When intermetallic CrCoPt2 in P4/mmm is calculated with hybrid DFT (HSE06), the magnetic moment is 1.5 μ_B/atom.

We ran DFT-PBEsol on the (110) face of intermetallic Pt2NiAg in P4/mmm (film thickness 3.9 Å) and found that its magnetic moment is 0.4 μ_B/atom.

When the (111) surface of L12 Mn3Sb in Pm-3m (4.3 Å film) is calculated with DFT (r2SCAN), the magnetic moment is 2.9 μ_B/atom.

We ran DFT-PBEsol on the (100) face of intermetallic CrRh2Co in I4/mmm (film thickness 7.4 Å) (remark: doubtful) and found that its magnetic moment is 0.2 μ_B/atom.

When BaCuCrTeS2 in P2_1/m is calculated with PBE0, the magnetic moment is 0.5 μ_B/atom.

We ran DFT (LDA) on the (101) face of Mn2GeSe4 in I-42m (film thickness 5.1 Å) (remark: not the ground state) and found that its magnetic moment is 1.4 μ_B/atom.

We ran MS0 on a (0001) film of Ta5Mo2 (about 13 Å thick ({111} on the underlying cubic axes), with V for the outermost Ta) and found that its magnetic moment is 0.3 μ_B/atom.

We ran hybrid DFT (HSE06) on the (111) face of intermetallic EuPd3 in Pm-3m (film thickness 9.5 Å) and found that its magnetic moment is 1.7 μ_B/atom.